Calculated properties

AgZn2AlTe4 (I-42m, No. 121) by r²SCAN+rVV10 and r²SCAN → electron Fröhlich parameter αe 0.240, electron polaron binding energy Ep 6.4 meV, effective mass of the electron polaron 0.14 m_e, hole Fröhlich coupling constant 0.439, hole polaron binding energy 12 meV, mean polar LO phonon energy 26 meV